When the Al<sub>Ti</sub>-V<sub>O</sub> associate in tetragonal strontium titanium trioxide (charge +2, spin 1/2, on the O site with 4 Sr and 2 Ti at a mean 2.49 Å, about C1 symmetry, nucleus: Ti with 6 O at 1.83 to 2.28 Å, 2.28 Å from the atom with the most spin, mean of 2 alike) is calculated with PBEsol on HSE06 geometries (remark: some of the distortion may be the host's own), the ⁴⁷Ti isotropic hyperfine coupling constant is 0.74 MHz, the ⁴⁷Ti anisotropic hyperfine coupling b (A∥ = a + 2b) is -0.24 MHz, the e²qQ/h of ⁴⁷Ti is 27.0 MHz and the net unpaired spin inside the atomic Voronoi polyhedron is -0.005 electrons.
When Ti on Mg's site next to a vacancy of Mg in MgO (Fm-3m) (charge +2, spin 1, about C2v symmetry, nucleus: Ti with 6 O at 1.88 to 2.10 Å, part of the defect, 4.58 Å from the atom with the most spin) is calculated with DFT-HSE06 (remark: transition-metal guests' couplings missed their lab check; HSE06, which gave the structure, may spread the hole too far), the ⁴⁷Ti isotropic hyperfine coupling constant is -0.05 MHz and the ⁴⁷Ti anisotropic hyperfine coupling b (A∥ = a + 2b) is -0.03 MHz.
We ran DFT-HSE06 on substitutional vanadium on the titanium site in anatase titanium(IV) oxide (I4<sub>1</sub>/amd) (charge +2, spin 1/2, about C1 symmetry, nucleus: Ti with 6 O at 1.84 to 2.07 Å, 2.07 Å from the atom with the most spin) (remark: hardly checked against measurements for such a metal; a lower, rearranged state exists) and found that its ⁴⁷Ti isotropic hyperfine coupling constant is 3.17 MHz and its ⁴⁷Ti anisotropic hyperfine coupling b (A∥ = a + 2b) is -0.19 MHz.